* bare a-Al2O3, etch step CH3Cl(g) → CH3 (on 1 O) + Cl (on 1 Al), with the surface's O-Al and O-Al formed, and O-Al parted (CH3Cl breaking its C-Cl bond), 1.11 nm² slab model: r²SCAN+rVV10 (remark: one patch of a glass that a learned potential made) scissile Cl–C bond length in the transition structure 2.38 Å, lower bound on the magnitude of the TS imaginary frequency 360 cm^-1